According to PBEsol, Ca4Mn4Sn3Ge in I4mm, #107 (same cell size and shape as Sr4Mn4Sn3Ge) (remark: without LO-TO splitting) has an ω_max(Γ) of 205 cm⁻¹.
At the BEEF-vdW level, Mg2Co3In in Cmmm, #65 (same cell size and shape as Mg2Rh3In) shows a N(E) within ~0.2 eV of E_F of 1.772 states/eV per atom, a spin polarisation of the electronic states near the Fermi level of -68.49 % and a largest local spin magnetic moment μ_spin of 1.128 μB.
According to optPBE-vdW, Li2AgAsS4 in I-42m has a calculated direct band gap of 1.624 eV.
According to PET-OMat-S+D3(BJ) (machine-learned potential), chalcostibite CuSbS2 in Pnma, #62 (under biaxial strain of -1.6% in the (001) plane) has a lowest zone-centre optic mode frequency (negative when imaginary) of 25.55 cm⁻¹.
According to r2SCAN, Sr2AuO2Br in R-3m, #166 (remark: without LO-TO splitting) has an ω_max(Γ) of 595 cm⁻¹.
According to PET-OMat-S (machine-learned potential), Cd4Zn4S7Se in P3m1 has a V/N of 24 A^3/atom.
According to PET-OMat-S (machine-learned potential), Cd4Zn3Te7 in R3m, #160 has a formation energy of -0.5 eV/atom.
At the evGW0@r2SCAN level, Sr2Ca2Bi2S in I4/mmm (-4.5% uniaxial strain along [001], other dimensions held) shows a calculated direct band gap of 1.368 eV.